Calculations on the GaNb3C(001) surface (Cmcm, no. 63) (outermost layer NbGa, subsurface Nb) with r2SCAN yield a WF of 4.28 eV.

With r2SCAN with HSE06 band edges, we obtain for ZrP2O7 (zirconium pyrophosphate) (Pnnm, no. 58) (remark: only lower bounds; The perfect crystal gains by a distortion that a defect or a carrier set off in another calculation, so it is probably unstable at 0 K, and these numbers are for the undistorted form) a p-type limit of E_F − E_V of 0.37 eV.

With r2SCAN, we obtain for a neutral Rh vacancy in CaRhSn2 (Cmcm) (Rh-rich) an E_form of 1.82 eV.

Calculations on AlGeSe (R-3m, no. 166) with r2SCAN+rVV10 yield a single-layer thickness (outermost atoms, center to center) of 7.93 angstrom, a relaxation strain of the exfoliated layer of 0.0 %, a basal spacing of the crystal of 11.26 angstrom and a shortest interlayer contact of 4.01 angstrom.

Calculations on the P_i defect in Ga4As3P (P-43m, no. 215) with r2SCAN with HSE06 band edges yield an unpaired electron count at charge +1 of 0.00, an unpaired electron count at charge 0 of 1 and an unpaired electron count at charge -1 of 0.00.

Calculations on the (100) surface of K2SnBi (Pbcm) (ending in K over Bi) with r2SCAN+rVV10 yield a change in distance of the outermost K atoms from the slab midplane on relaxation of -0.22 angstrom.

With r2SCAN+rVV10 with HSE06 band edges, we obtain for H vacancy in C9H5N3 (P21/c) (site 4e at 0.16 0.6 0.57, in equilibrium with the phases into which the crystal would decompose) a midgap formation energy of 1.66 eV.

Calculations on a (010) slab of Bi2Ti2O7 (bismuth pyrotitanate) (C2/m, no. 12) (outermost layer Bi, subsurface 2 O) with r2SCAN yield a mean in-plane tensile surface stress of 0.4 N/m.

With r2SCAN with HSE06 band edges, we obtain for the H_i defect in MoPr2B2O9 (P-1, no. 2) (remark: further charges may be stable) a ZPL position for hole capture by a center of charge -1 of 3.87 eV and a lattice relaxation energy for hole capture by the -1 charge state of 3.03 eV.

Calculations on the PdMg4Y5(100) surface (P4/mmm, no. 123) (outermost layer 5 Y, subsurface Mg4Pd) with r2SCAN yield a WF of 3.03 eV.

Calculations on the Yb_La defect in high-temperature WLa2O6 (site 2a at 0 0.04 0) with r2SCAN with HSE06 band edges yield a ZPL position for hole capture by a center of charge -1 of 3.36 eV, a lattice relaxation energy for hole capture by the -1 charge state of 0.62 eV, an average phonon energy for hole capture in charge state -1 of 64 meV, a lower bound on the Huang–Rhys factor S for hole capture in charge state -1 of 9.7, a classical nonradiative hole-trapping barrier (defect charge -1 before capture) of 3.02 eV and an E_em (radiative h⁺ capture, initial charge -1) of 2.74 eV.

With HSE06, we obtain for the GaInCu2S4(101) surface (I-4, no. 82) (outermost layer S, subsurface Ga, from the bulk band edges) an IP of 6.02 eV.

Calculations on a (111) slab of BaY2O4 (barium yttrium oxide) (Fd-3m, no. 227) (outermost layer half a plane of Y, subsurface Ba, from the bulk band edges) with HSE06 yield an IP of 2.66 eV.

Calculations on the Ge_In-Zn_In complex in cubic indium oxide with HSE06 yield a pair binding energy (Ge_In^{+1} + Zn_In^{0} ⇌ (Ge_In–Zn_In)^{+1}, positive if bound) of 0.20 eV and a pair binding energy (Ge_In^{+1} + Zn_In^{-1} ⇌ (Ge_In–Zn_In)^{0}, positive if bound) of 0.49 eV.

With r2SCAN+U, we obtain for the Sn2CoO5(100) surface (Cmcm, no. 63) (outermost layer half a plane of Sn2CoO5, subsurface Sn2CoO5) a local magnetic moment of the topmost Co atoms of 2.54 μ_B.

Calculations on a (112) slab of BaC4O4 (barium squarate) (I4/mcm, no. 140) (outermost layer O, subsurface CO2, from the bulk band edges) with HSE06 yield an IP of 6.53 eV.